One impact of a neutral 25 eV Ar atom on Si(100)-(2×1):Cl (one Cl per dimer atom) after exchange of 6.8 Cl per nm² for F (incident along the normal, on a line that passes 1.31 Å from Si 2.5 Å below the top and 0.63 Å from Si 3.8 Å below the top, slab at 0 K, depths below the host's highest atom, negative above it) was studied in r²SCAN molecular dynamics (remark: one trajectory, not a mean), where its projectile depth position (t = 1.2 fs) equals -3.99 Å, its projectile depth position (t = 7.1 fs) equals -3.34 Å, its projectile depth position (t = 13 fs) equals -2.69 Å, its projectile depth position (t = 19 fs) equals -2.04 Å, its projectile depth position (t = 25 fs) equals -1.40 Å and its projectile depth position (t = 31.2 fs) equals -0.75 Å.